rutile titania (P4$_{2}$/mnm), Cr-for-Ti substitution, charge -1, spin 3/2, about D2h symmetry, nucleus: Ti with 6 O at 1.89 to 2.00 Å, 2.91 Å from the atom with the most spin, mean of 2 alike by HSE06 (remark: hardly checked against measurements for such a metal) => isotropic part of the ⁴⁷Ti hyperfine tensor -1.14 MHz, dipolar hyperfine constant T for ⁴⁷Ti (A∥ = a$_{iso}$ + 2T) -0.14 MHz